First-principles data

PET-OMAD-S (machine-learned potential) predicts that HfZrGa [Ima2] has a shear modulus (Hill average) of 53.37 GPa, a Young's modulus (Hill average) of 137.2 GPa, a highest zone-centre vibration of the computed cell of 233.7 cm⁻¹, an energy of mixing from Zr2Ga and Hf2Ga in the I4/mcm structure of 0.908 meV/atom, a Poisson's ratio (Hill average) of 0.285 and a longitudinal speed of sound in a polycrystal of 4.282 km/s.
BLYP+D3 predicts that SrInAs [P3m1] has a shear modulus (Hill average) of 18.84 GPa, a Young's modulus (Hill average) of 48.01 GPa, an elastic constant C11 of 60.72 GPa and an elastic constant C12 of 20.82 GPa.
DFT (r2SCAN) predicts that Sc3AlN4 [#12] has a shear modulus (Hill average) of 160.0 GPa, a Young's modulus (Hill average) of 386.6 GPa, a Poisson's ratio (Hill average) of 0.208, a longitudinal speed of sound in a polycrystal of 10.11 km/s, a transverse speed of sound in a polycrystal of 6.136 km/s and an elastic Debye temperature of 917.6 K.
DFT (PBEsol) predicts that ScInGaN3 [P3m1] has a shear modulus (Hill average) of 105.8 GPa, a Young's modulus (Hill average) of 270.4 GPa, an elastic constant C11 of 375.8 GPa and an elastic constant C12 of 139.6 GPa.
MACE-MPA-0+D3(BJ) (machine-learned potential) predicts that Sc4InGaAl2O12 [R3] has a shear modulus (Hill average) of 89.00 GPa, a Young's modulus (Hill average) of 229.4 GPa, an elastic constant C11 of 335.7 GPa, an elastic constant C12 of 154.8 GPa, an elastic constant C13 of 107.2 GPa and an elastic constant C33 of 250.1 GPa.
PET-OMAD-S (machine-learned potential) predicts that AlGa4AsSb4 [#8] has a shear modulus (Hill average) of 29.23 GPa, a Young's modulus (Hill average) of 73.59 GPa, a highest zone-centre vibration of the computed cell of 326.0 cm⁻¹, an energy of mixing from Ga5AsSb4 and Al5AsSb4 in the Cm structure of 7.088 meV/atom, a Poisson's ratio (Hill average) of 0.259 and a Vickers hardness (empirical estimate) of 4.414 GPa.
SevenNet-l3i5 (machine-learned potential) gives Mg2Cd2Zn2SO5 [Cm] a shear modulus (Hill average) of 28.38 GPa, a Young's modulus (Hill average) of 77.25 GPa, a highest zone-centre vibration of the computed cell of 584.6 cm⁻¹ and an energy of mixing from MgCdZnO3 and MgCdZnS3 in the Cmc21 structure of 84.98 meV/atom.
DFT (PBE) predicts that InGa2AlSb2As2 [Cm] (remark: doubtful) has a shear modulus (Hill average) of 28.78 GPa, a Young's modulus (Hill average) of 72.34 GPa, a Poisson's ratio (Hill average) of 0.257, a Vickers hardness (empirical estimate) of 4.345 GPa, a longitudinal speed of sound in a polycrystal of 4.215 km/s and a transverse speed of sound in a polycrystal of 2.411 km/s.
MACE-MPA-0 (machine-learned potential) gives ScAlGa2O6 [Cm] a shear modulus (Hill average) of 35.82 GPa, a Young's modulus (Hill average) of 98.80 GPa, a highest zone-centre vibration of the computed cell of 727.4 cm⁻¹, an energy of mixing from ScGa3O6 and ScAl3O6 in the Cm structure of -7.921 meV/atom, a Poisson's ratio (Hill average) of 0.379 and a longitudinal speed of sound in a polycrystal of 6.211 km/s.
MACE-MPA-0 (machine-learned potential) predicts that HfWO5 [#26] has a shear modulus (Hill average) of 20.82 GPa, a Young's modulus (Hill average) of 52.05 GPa, a Poisson's ratio (Hill average) of 0.250, a longitudinal speed of sound in a polycrystal of 3.269 km/s, a transverse speed of sound in a polycrystal of 1.888 km/s and an elastic Debye temperature of 238.3 K.
MEAM (force field) predicts that MnFeCo [I4mm] has a shear modulus (Hill average) of 56.48 GPa, a Young's modulus (Hill average) of 153.3 GPa, an elastic constant C11 of 200.0 GPa, an elastic constant C12 of 175.6 GPa, an elastic constant C13 of 157.8 GPa and an elastic constant C33 of 229.0 GPa.
SevenNet-l3i5 (machine-learned potential) predicts that TiTaGe2Si2 [#22] has a shear modulus (Hill average) of 78.14 GPa, a Young's modulus (Hill average) of 200.3 GPa, a Poisson's ratio (Hill average) of 0.281, a longitudinal speed of sound in a polycrystal of 5.778 km/s, a transverse speed of sound in a polycrystal of 3.187 km/s and an elastic Debye temperature of 424.3 K.
SevenNet-l3i5 (machine-learned potential) gives Sr2AlTaO6 [P4/mcc] a shear modulus (Hill average) of 94.28 GPa, a Young's modulus (Hill average) of 237.9 GPa, an elastic constant C11 of 290.4 GPa, an elastic constant C12 of 73.80 GPa, an elastic constant C13 of 114.4 GPa and an elastic constant C33 of 320.1 GPa.
DFT (r2SCAN) predicts that La2ScAlO6 [#148] has a shear modulus (Hill average) of 71.72 GPa, a Young's modulus (Hill average) of 190.2 GPa and a highest zone-centre vibration of the computed cell of 730.8 cm⁻¹.
MACE-MPA-0 (machine-learned potential) gives InGa3Sb4 [#25] a shear modulus (Hill average) of 23.31 GPa, a Young's modulus (Hill average) of 60.00 GPa, a Poisson's ratio (Hill average) of 0.287, a Vickers hardness (empirical estimate) of 3.520 GPa, a longitudinal speed of sound in a polycrystal of 3.808 km/s and a transverse speed of sound in a polycrystal of 2.082 km/s.
PET-OMAD-S+D3(BJ) (machine-learned potential) gives Al5In3Ga2As10 [#6] a shear modulus (Hill average) of 31.31 GPa, a Young's modulus (Hill average) of 81.22 GPa, a highest zone-centre vibration of the computed cell of 373.9 cm⁻¹, an energy of mixing from In4GaAs5 and Al4GaAs5 in the Cm structure of 5.097 meV/atom, a Poisson's ratio (Hill average) of 0.297 and a Vickers hardness (empirical estimate) of 4.727 GPa.
DFT (PBEsol) gives Ge4Te3Se [#160] a shear modulus (Hill average) of 31.56 GPa, a Young's modulus (Hill average) of 76.36 GPa, an elastic constant C11 of 101.2 GPa, an elastic constant C12 of 21.04 GPa, an elastic constant C13 of 28.05 GPa and an elastic constant C33 of 52.79 GPa.
PET-OMat-S (machine-learned potential) gives CoPtGeSi [#6] a shear modulus (Hill average) of 70.36 GPa, a Young's modulus (Hill average) of 184.6 GPa and a Poisson's ratio (Hill average) of 0.312.
PET-OMAD-S (machine-learned potential) predicts that Si3C2Ge [#20] has a shear modulus (Hill average) of 112.6 GPa, a Young's modulus (Hill average) of 269.6 GPa, a Poisson's ratio (Hill average) of 0.197, a Vickers hardness (empirical estimate) of 17.00 GPa, a longitudinal speed of sound in a polycrystal of 8.880 km/s and a transverse speed of sound in a polycrystal of 5.455 km/s.
DFT-LDA predicts that Sn3PbSeS3 [#123] (remark: doubtful) has a shear modulus (Hill average) of 35.50 GPa, a Young's modulus (Hill average) of 90.11 GPa, a Poisson's ratio (Hill average) of 0.269, a longitudinal speed of sound in a polycrystal of 4.201 km/s, a transverse speed of sound in a polycrystal of 2.361 km/s and an elastic Debye temperature of 270.9 K.
SevenNet-l3i5 (machine-learned potential) predicts that Hf6Co3NiSi6 [#8] has a shear modulus (Hill average) of 68.32 GPa, a Young's modulus (Hill average) of 181.7 GPa, a highest zone-centre vibration of the computed cell of 397.1 cm⁻¹, an energy of mixing from Hf3Co2Si3 and Hf3Ni2Si3 in the Cmcm structure of -2.041 meV/atom, a Poisson's ratio (Hill average) of 0.330 and a longitudinal speed of sound in a polycrystal of 5.175 km/s.
DFT-LDA gives Cs2Cd2I5Br [#139] a shear modulus (Hill average) of 12.19 GPa, a Young's modulus (Hill average) of 31.80 GPa, a highest zone-centre vibration of the computed cell of 151.6 cm⁻¹, a Poisson's ratio (Hill average) of 0.305, a longitudinal speed of sound in a polycrystal of 2.892 km/s and a transverse speed of sound in a polycrystal of 1.533 km/s.
PET-OMat-S (machine-learned potential) predicts that AlGa2B3N6 [Cm] has a shear modulus (Hill average) of 128.8 GPa, a Young's modulus (Hill average) of 325.8 GPa, a highest zone-centre vibration of the computed cell of 1034 cm⁻¹, an energy of mixing from GaBN2 and AlBN2 in the R3m structure of -1.861 meV/atom, a Poisson's ratio (Hill average) of 0.265 and a Vickers hardness (empirical estimate) of 19.45 GPa.
PET-OMAD-S+D3(BJ) (machine-learned potential) gives BiSbSe2Te [C2/m] a shear modulus (Hill average) of 23.25 GPa, a Young's modulus (Hill average) of 59.92 GPa and a Poisson's ratio (Hill average) of 0.289.